First-principles data

Calculations on the H3PO4-assisted hydrolysis of the Si–N bond of Si(NH2)2-NH in the Si(NH2)2NH(SiH2NH) ring (a silicon nitride cluster model) in aqueous solution (3 additional explicit water molecules, 1 M etchant, associative mechanism) with ωB97M-V/SMD//B3LYP-D4 (remark: this method missed its lab check) yield a TS4 electronic energy for the H-transfer step referenced to the reactants at infinite separation of -130.6 kJ/mol, a ΔE(INT4, adduct) vs. separated reactants of -161.3 kJ/mol, a fifth transition-state electronic energy relative to separated reactants (H-transfer step) of -151.3 kJ/mol and an electronic energy of the sixth intermediate relative to the separated reactants (adduct) of -160.8 kJ/mol. With ωB97M-V/SMD//B3LYP-D4, we obtain for Si–O bond cleavage in SiF3-OSiH3 (a cluster model of SiO2) by OH⁻ in aqueous solution (4 additional explicit water molecules, 1 M etchant, associative mechanism) (remark: this method missed its lab check) a TS4 electronic energy for the H-transfer step referenced to the reactants at infinite separation of -99.8 kJ/mol, a ΔE(INT4, adduct) vs. separated reactants of -118.1 kJ/mol, an electronic energy change from the separated reactants to the fifth transition state (silicon–oxygen bond cleavage) of -113.3 kJ/mol and an E_el(product complex) − E_el(separated reactants) of -144.5 kJ/mol. With ωB97M-V/SMD//B3LYP-D4, we obtain for the aqueous cleavage of the Si-O bond of SiF3-OSi(OH)3 (a cluster model of SiO2) by water (6 further explicit waters, in pure water, associative path) (remark: this method missed its lab check; the vibrations don't confirm a saddle) an electronic energy ΔE of transition state 4 (Si–O bond rupture) referenced to the free reactants of -42.3 kJ/mol. With ωB97M-V/SMD//B3LYP-D4, we obtain for the Ge–N hydrolysis step in wet etching of surface-oxidized germanium nitride by pure water (GeF3-NHGe(OH)3 cluster) (extra explicit H2O: 3, medium: pure water, mechanism: associative) (remark: this method missed its lab check) an electronic energy of the fourth transition state relative to the separated reactants (Ge-O forms) of -92.6 kJ/mol, a ΔE(INT4, adduct) vs. separated reactants of -134.7 kJ/mol, an electronic energy change from the separated reactants to the fifth transition state (germanium–nitrogen bond cleavage) of -84.3 kJ/mol and an E_el(product complex) − E_el(separated reactants) of -140.6 kJ/mol. With ωB97M-V/SMD//B3LYP-D4, we obtain for the aqueous reaction Si(NHSiH3)3-NH2 + NH2O⁻ (Si–N scission, SiN_x cluster model) (3 additional explicit water molecules, 1 M etchant, associative mechanism) (remark: this method missed its lab check) an electronic energy ΔE of transition state 4 (Si–N bond rupture) referenced to the free reactants of -45.3 kJ/mol.